Relaxed structures from a DFT study of Co(CH3N(CH3)CH2CHN(CH3)CH3)Cl2 adsorbed on Co(0001)

They can include metastable forms and reference structures, such as a clean host or a free molecule. Learned potentials proposed many of the starting structures, and made any amorphous part.

A slab (C6Cl2Co101H15N2, net moment 166.3 μB), relaxed in rev-vdW-DF2 with the first 50 atoms held:
126
Lattice="12.3913 0 0 -6.1956 10.7311 0 0 0 25" pbc="T T F"
Co 0 1.431 6
Co 2.478 1.431 6
Co 4.956 1.431 6
Co 7.435 1.431 6
Co 9.913 1.431 6
Co -1.239 3.577 6
Co 1.239 3.577 6
Co 3.717 3.577 6
Co 6.196 3.577 6
Co 8.674 3.577 6
Co -2.478 5.723 6
Co 0 5.723 6
Co 2.478 5.723 6
Co 4.957 5.723 6
Co 7.435 5.723 6
Co -3.717 7.87 6
Co -1.239 7.87 6
Co 1.239 7.87 6
Co 3.717 7.87 6
Co 6.196 7.87 6
Co -4.957 10.016 6
Co -2.478 10.016 6
Co 0 10.016 6
Co 2.478 10.016 6
Co 4.957 10.016 6
Co 1.239 0.715 8.001
Co 3.717 0.715 8.001
Co 6.196 0.715 8.001
Co 8.674 0.715 8.001
Co 11.152 0.715 8.001
Co 0 2.862 8.001
Co 2.478 2.862 8.001
Co 4.957 2.862 8.001
Co 7.435 2.862 8.001
Co 9.913 2.862 8.001
Co -1.239 5.008 8.001
Co 1.239 5.008 8.001
Co 3.717 5.008 8.001
Co 6.196 5.008 8.001
Co 8.674 5.008 8.001
Co -2.478 7.154 8.001
Co 0 7.154 8.001
Co 2.478 7.154 8.001
Co 4.957 7.154 8.001
Co 7.435 7.154 8.001
Co -3.717 9.3 8.001
Co -1.239 9.3 8.001
Co 1.239 9.3 8.001
Co 3.717 9.3 8.001
Co 6.196 9.3 8.001
Co -0.002 1.435 10.032
Co 2.478 1.428 10.032
Co 4.959 1.43 10.037
Co -1.25 3.569 10.039
Co 1.242 3.602 10.037
Co 3.723 3.58 10.031
Co 6.199 3.574 10.04
Co 8.673 3.588 10.046
Co -2.482 5.735 10.048
Co 4.951 5.729 10.033
Co -1.249 7.867 10.04
Co 1.239 7.876 10.031
Co 3.714 7.868 10.033
Co 6.201 7.866 10.046
Co -4.96 10.019 10.042
Co -2.476 10.016 10.039
Co 0.001 10.014 10.04
Co 4.95 10.008 10.017
Co 7.445 1.424 10.055
Co 9.906 1.434 10.069
Co 0.023 5.716 10.058
Co 2.457 5.715 10.069
Co 7.434 5.73 10.058
Co -3.721 7.869 10.067
Co 2.478 10.027 10.055
Co 2.505 2.858 11.942
Co -1.233 4.998 11.936
Co 1.242 0.727 11.985
Co 3.718 0.72 11.981
Co 6.177 0.708 11.978
Co 11.181 0.665 11.979
Co 0.016 2.875 11.966
Co 4.946 2.853 11.982
Co 7.401 2.87 11.972
Co 9.91 2.878 12.047
Co 3.72 5.007 11.967
Co 6.159 4.999 11.969
Co 8.66 5.008 12.001
Co -2.458 7.178 12.027
Co 0.006 7.168 11.956
Co 2.474 7.163 11.969
Co 4.942 7.155 11.974
Co 7.408 7.175 12.041
Co -3.72 9.342 11.975
Co -1.239 9.311 11.98
Co 1.234 9.298 11.981
Co 3.722 9.287 11.973
Co 6.194 9.297 11.969
Co 8.662 0.7 12.057
Co 1.235 4.978 12.165
Co -1.052 2.012 13.849
Cl -3.695 6.419 13.878
Cl 9.089 1.935 14.152
H 1.39 1.436 14.35
N 1.098 4.809 14.45
H -0.447 6.248 14.497
H -1.005 4.554 14.562
H 1.882 6.771 14.586
C 0.678 2.21 14.677
H 2.496 3.295 14.687
H 3.107 5.473 14.651
C -0.228 5.254 14.915
C 1.46 3.475 15.024
C 2.099 5.767 14.977
H -5.944 10.399 14.962
N -0.265 1.615 15.603
C -0.081 0.177 15.876
H -0.255 5.322 16.022
H 1.492 3.585 16.13
H 2.064 5.793 16.086
H 5.155 10.476 16.192
H -0.98 3.379 16.526
H 0.67 0.037 16.674
C -0.76 2.339 16.777
H 10.704 1.859 17.116
H -0.019 2.306 17.596

A slab (C6Cl2Co101H15N2, net moment 166.4 μB), relaxed in rev-vdW-DF2 with the first 50 atoms held:
126
Lattice="12.3913 0 0 -6.1956 10.7311 0 0 0 25" pbc="T T F"
Co 0 1.431 6
Co 2.478 1.431 6
Co 4.956 1.431 6
Co 7.435 1.431 6
Co 9.913 1.431 6
Co -1.239 3.577 6
Co 1.239 3.577 6
Co 3.717 3.577 6
Co 6.196 3.577 6
Co 8.674 3.577 6
Co -2.478 5.723 6
Co 0 5.723 6
Co 2.478 5.723 6
Co 4.957 5.723 6
Co 7.435 5.723 6
Co -3.717 7.87 6
Co -1.239 7.87 6
Co 1.239 7.87 6
Co 3.717 7.87 6
Co 6.196 7.87 6
Co -4.957 10.016 6
Co -2.478 10.016 6
Co 0 10.016 6
Co 2.478 10.016 6
Co 4.957 10.016 6
Co 1.239 0.715 8.001
Co 3.717 0.715 8.001
Co 6.196 0.715 8.001
Co 8.674 0.715 8.001
Co 11.152 0.715 8.001
Co 0 2.862 8.001
Co 2.478 2.862 8.001
Co 4.957 2.862 8.001
Co 7.435 2.862 8.001
Co 9.913 2.862 8.001
Co -1.239 5.008 8.001
Co 1.239 5.008 8.001
Co 3.717 5.008 8.001
Co 6.196 5.008 8.001
Co 8.674 5.008 8.001
Co -2.478 7.154 8.001
Co 0 7.154 8.001
Co 2.478 7.154 8.001
Co 4.957 7.154 8.001
Co 7.435 7.154 8.001
Co -3.717 9.3 8.001
Co -1.239 9.3 8.001
Co 1.239 9.3 8.001
Co 3.717 9.3 8.001
Co 6.196 9.3 8.001
Co -0.002 1.448 10.049
Co 2.473 1.439 10.033
Co 4.957 1.431 10.038
Co 7.435 1.434 10.043
Co 9.908 1.411 9.992
Co 3.713 3.577 10.036
Co 6.197 3.575 10.039
Co 8.67 3.6 10.043
Co 0.026 5.719 10.04
Co 4.96 5.724 10.034
Co -1.249 7.867 10.034
Co 1.241 7.876 10.027
Co 3.723 7.867 10.027
Co 6.208 7.863 10.049
Co -4.953 10.017 10.045
Co -2.488 10.018 10.047
Co -0.001 10.019 10.037
Co 2.477 10.01 10.036
Co 4.96 10.008 10.029
Co -1.234 3.579 10.055
Co 1.219 3.598 10.104
Co -2.491 5.726 10.062
Co 2.46 5.71 10.063
Co 7.451 5.728 10.079
Co -3.719 7.877 10.072
Co 9.881 2.762 11.92
Co 0.008 7.191 11.942
Co 1.235 0.728 11.959
Co 3.715 0.736 11.978
Co 6.189 0.717 11.987
Co 8.661 0.686 11.969
Co 11.136 0.685 11.95
Co 7.414 2.839 11.986
Co 2.483 2.859 11.97
Co 4.949 2.86 11.979
Co 3.73 5.002 11.96
Co 6.178 5.005 11.973
Co -1.212 5.06 11.968
Co 7.407 7.149 12.037
Co -2.446 7.158 12.018
Co 2.49 7.18 11.951
Co 4.952 7.154 11.968
Co -1.216 9.329 11.966
Co 1.242 9.305 11.982
Co 3.712 9.294 11.979
Co 6.167 9.319 11.969
Co -3.72 9.36 12.036
Co -0.031 2.851 12.091
Co 8.681 4.956 12.106
Co 1.25 5.047 12.169
Co -1.828 3.775 13.807
Cl -3.697 7.932 13.86
H 0.176 2.057 14.134
Cl 8.517 4.438 14.386
N 1.277 5.183 14.414
C -0.149 3.04 14.532
H 3.39 4.985 14.524
H 2.786 6.668 14.511
H 0.442 7.123 14.466
H 10.718 0.937 14.583
H -0.747 5.803 14.618
H 1.956 3.243 14.699
C 2.597 5.654 14.892
C 0.264 6.133 14.916
C 1.067 3.828 14.991
N -1.268 2.834 15.432
C 10.626 1.451 15.55
H 9.565 1.469 15.835
H 2.622 5.674 16.001
H 0.329 6.225 16.019
H 1.081 3.913 16.098
H 11.211 0.907 16.314
H -1.092 4.605 16.583
C -1.371 3.555 16.705
H 9.974 3.513 17.035
H -0.73 3.086 17.472

A slab (C6Cl2Co101H15N2, net moment 166.2 μB), relaxed in rev-vdW-DF2 with the first 50 atoms held:
126
Lattice="12.3913 0 0 -6.1956 10.7311 0 0 0 25" pbc="T T F"
Co 0 1.431 6
Co 2.478 1.431 6
Co 4.956 1.431 6
Co 7.435 1.431 6
Co 9.913 1.431 6
Co -1.239 3.577 6
Co 1.239 3.577 6
Co 3.717 3.577 6
Co 6.196 3.577 6
Co 8.674 3.577 6
Co -2.478 5.723 6
Co 0 5.723 6
Co 2.478 5.723 6
Co 4.957 5.723 6
Co 7.435 5.723 6
Co -3.717 7.87 6
Co -1.239 7.87 6
Co 1.239 7.87 6
Co 3.717 7.87 6
Co 6.196 7.87 6
Co -4.957 10.016 6
Co -2.478 10.016 6
Co 0 10.016 6
Co 2.478 10.016 6
Co 4.957 10.016 6
Co 1.239 0.715 8.001
Co 3.717 0.715 8.001
Co 6.196 0.715 8.001
Co 8.674 0.715 8.001
Co 11.152 0.715 8.001
Co 0 2.862 8.001
Co 2.478 2.862 8.001
Co 4.957 2.862 8.001
Co 7.435 2.862 8.001
Co 9.913 2.862 8.001
Co -1.239 5.008 8.001
Co 1.239 5.008 8.001
Co 3.717 5.008 8.001
Co 6.196 5.008 8.001
Co 8.674 5.008 8.001
Co -2.478 7.154 8.001
Co 0 7.154 8.001
Co 2.478 7.154 8.001
Co 4.957 7.154 8.001
Co 7.435 7.154 8.001
Co -3.717 9.3 8.001
Co -1.239 9.3 8.001
Co 1.239 9.3 8.001
Co 3.717 9.3 8.001
Co 6.196 9.3 8.001
Co 0.001 1.434 10.028
Co 2.475 1.444 10.036
Co 4.971 1.419 10.032
Co -1.236 3.583 10.029
Co 3.701 3.586 10.025
Co 8.682 3.586 10.003
Co -2.481 5.732 10.036
Co 0.004 5.727 10.041
Co -3.723 7.865 10.045
Co -1.242 7.873 10.039
Co 1.235 7.877 10.032
Co 3.718 7.863 10.031
Co 6.197 7.863 10.038
Co -4.955 10.015 10.037
Co -2.487 10.011 10.03
Co 4.96 10.012 10.026
Co 7.44 1.406 10.094
Co 9.89 1.422 10.059
Co 1.24 3.587 10.062
Co 6.201 3.587 10.062
Co 2.474 5.723 10.058
Co 4.965 5.702 10.075
Co 7.416 5.713 10.063
Co -0.006 10.027 10.055
Co 2.478 10.037 10.062
Co 3.691 0.695 11.949
Co 11.177 0.707 11.948
Co 4.912 2.823 11.934
Co 1.232 0.705 11.977
Co -0.026 2.844 11.968
Co 2.457 2.836 12.024
Co 7.52 2.849 11.959
Co 9.939 2.875 11.95
Co -1.246 5.018 11.971
Co 1.2 5.031 12.028
Co 3.698 5.024 12.008
Co 8.695 5.007 11.964
Co -2.479 7.159 11.986
Co -0.009 7.176 11.978
Co 2.471 7.194 11.967
Co 4.955 7.164 11.971
Co 7.44 7.16 11.981
Co -3.72 9.299 11.986
Co -1.252 9.3 11.973
Co 1.225 9.302 11.961
Co 3.729 9.287 11.952
Co 6.202 9.298 11.971
Co 6.173 0.734 12.102
Co 6.207 4.999 12.123
Co 8.713 0.701 12.172
Co 6.164 2.74 13.819
Cl 2.411 4.299 13.872
H 5.56 0.155 14.157
N 8.851 0.673 14.414
Cl 6.114 4.875 14.443
H 10.874 0.047 14.509
C 6.283 0.906 14.538
H 10.165 2.323 14.502
H 3.483 9.447 14.481
H 3.716 1.322 14.602
H 8.442 2.744 14.668
H 1.267 9.88 14.65
C 9.209 2.002 14.946
C 3.694 10.454 14.875
C 7.556 0.2 14.975
N 5.597 1.8 15.451
C 4.144 1.587 15.58
H 3.671 2.515 15.926
H 9.323 1.964 16.049
H 3.715 10.412 15.983
H 7.637 0.194 16.083
H 3.949 0.772 16.3
H 7.253 2.437 16.611
C 6.193 2.2 16.73
H 5.675 3.103 17.077
H 6.073 1.401 17.484

A slab (C6Cl2Co101H15N2, net moment 166.9 μB), relaxed in rev-vdW-DF2 with the first 50 atoms held:
126
Lattice="12.3913 0 0 -6.1956 10.7311 0 0 0 25" pbc="T T F"
Co 0 1.431 6
Co 2.478 1.431 6
Co 4.956 1.431 6
Co 7.435 1.431 6
Co 9.913 1.431 6
Co -1.239 3.577 6
Co 1.239 3.577 6
Co 3.717 3.577 6
Co 6.196 3.577 6
Co 8.674 3.577 6
Co -2.478 5.723 6
Co 0 5.723 6
Co 2.478 5.723 6
Co 4.957 5.723 6
Co 7.435 5.723 6
Co -3.717 7.87 6
Co -1.239 7.87 6
Co 1.239 7.87 6
Co 3.717 7.87 6
Co 6.196 7.87 6
Co -4.957 10.016 6
Co -2.478 10.016 6
Co 0 10.016 6
Co 2.478 10.016 6
Co 4.957 10.016 6
Co 1.239 0.715 8.001
Co 3.717 0.715 8.001
Co 6.196 0.715 8.001
Co 8.674 0.715 8.001
Co 11.152 0.715 8.001
Co 0 2.862 8.001
Co 2.478 2.862 8.001
Co 4.957 2.862 8.001
Co 7.435 2.862 8.001
Co 9.913 2.862 8.001
Co -1.239 5.008 8.001
Co 1.239 5.008 8.001
Co 3.717 5.008 8.001
Co 6.196 5.008 8.001
Co 8.674 5.008 8.001
Co -2.478 7.154 8.001
Co 0 7.154 8.001
Co 2.478 7.154 8.001
Co 4.957 7.154 8.001
Co 7.435 7.154 8.001
Co -3.717 9.3 8.001
Co -1.239 9.3 8.001
Co 1.239 9.3 8.001
Co 3.717 9.3 8.001
Co 6.196 9.3 8.001
Co 2.473 1.434 10.032
Co 4.957 1.429 10.044
Co 9.897 1.403 10.001
Co -0.002 1.458 10.05
Co -1.209 3.582 10
Co 3.713 3.577 10.034
Co 4.956 5.723 10.031
Co -3.719 7.873 10.041
Co -1.246 7.871 10.031
Co 1.238 7.876 10.033
Co 3.717 7.866 10.029
Co 6.199 7.865 10.042
Co -4.962 10.019 10.04
Co -2.483 10.019 10.041
Co -0.003 10.022 10.044
Co 4.961 10.006 10.03
Co 7.442 1.437 10.075
Co 1.215 3.594 10.102
Co 6.204 3.571 10.055
Co 8.655 3.594 10.052
Co -2.492 5.712 10.055
Co 0.018 5.723 10.058
Co 2.456 5.71 10.06
Co 7.448 5.714 10.065
Co 2.474 10.022 10.053
Co 11.157 0.68 11.943
Co 9.988 2.837 11.859
Co -1.235 5.003 11.949
Co 1.236 0.71 11.965
Co 3.705 0.716 11.98
Co 6.164 0.702 11.994
Co 8.685 0.708 12.045
Co 2.476 2.852 11.965
Co 4.929 2.864 11.973
Co 3.727 5.009 11.959
Co 6.173 5.019 11.972
Co -2.471 7.178 11.966
Co -0.008 7.179 11.954
Co 2.484 7.174 11.956
Co 4.95 7.159 11.974
Co 7.423 7.172 11.977
Co -3.724 9.31 11.983
Co -1.249 9.308 11.978
Co 1.233 9.293 11.977
Co 3.717 9.291 11.972
Co 6.192 9.298 11.98
Co 7.405 2.878 12.072
Co 1.242 5.021 12.143
Co 8.68 5.033 12.121
Co -0.031 2.831 12.167
Co 9.34 3.275 13.902
Cl 7.709 1.615 14.099
H 10.852 0.534 14.215
C -0.012 2.693 14.21
H 0.459 1.701 14.328
N 1.157 5.034 14.306
Cl 8.726 5.382 14.441
H -0.922 5.472 14.439
H 0.157 6.897 14.412
H 3.271 5.011 14.541
H 2.003 3.159 14.573
H 2.524 6.636 14.56
C 1.033 3.63 14.81
C 0.04 5.868 14.793
N -1.361 2.534 14.941
C 2.403 5.593 14.885
C 10.838 1.081 15.175
H 9.866 0.9 15.651
H 11.648 0.687 15.816
H 0.97 3.684 15.918
H 0.039 5.907 15.901
H 2.358 5.561 15.993
H -1.337 4.262 16.199
C -1.436 3.176 16.277
H 9.969 2.953 16.707
H -0.664 2.78 16.962
